At the PBEsol level, a Ga_{Al} center (next to 4 As) in monoclinic ordered Al0.75In0.25P0.25As0.75 (Pm, no. 6) (site fraction 1/12) shows a lattice parameter a of 6.645 Å, a b lattice parameter of 4.029 Å, a c of 6.985 Å, a ⟨d⟩ from the doped site to its 4 NNs of 2.440 Å and an atomic volume change ΔΩ/Ω0 of -0.029 %.